Computed values

| crystal | space group | method | average surface energy γ_avg of the Wulff particle [J/m²] | percentage area of the main crystallographic form in the equilibrium habit [%] | ECS flatness | elongation of the equilibrium crystal shape | equilibrium morphology sphericity | formation energy of a 5 nm nanoparticle [eV per atom] |
|---|---|---|---|---|---|---|---|---|
| rhombohedral Al4Si2C5 | #166 | r2SCAN | 1.47 | 53 | 1.52 | 1 | 0.82 | -0.029 |
| tetragonal Ni9Sn2Te2 | #107 | r2SCAN | 0.74 | 60 | 3.54 | 1 | 0.73 | -0.031 |